PBEsol at r²SCAN's lattice predicts that Zr on Si's site next to interstitial O in α-quartz SiO2 (P3221) (charge 0, C1 symmetry, atom: the defect's O, with 1 O and 1 Zr as neighbours) has a largest wavenumber from the one-atom partial Hessian (rest of the lattice frozen) of 609 cm-1.
r2SCAN predicts that a boron–antimony defect pair (BSi–SbSi) in silicon-I (charge 0, C3v symmetry, atom: the defect's B, with 3 Si and 1 Sb as neighbours) has a largest wavenumber from the one-atom partial Hessian (rest of the lattice frozen) of 584 cm-1, a single-atom vibrational frequency along the axis of intermediate stiffness with all other atoms frozen of 584 cm-1 and a lowest vibrational wavenumber from the single-atom partial Hessian (all other atoms frozen) of 502 cm-1.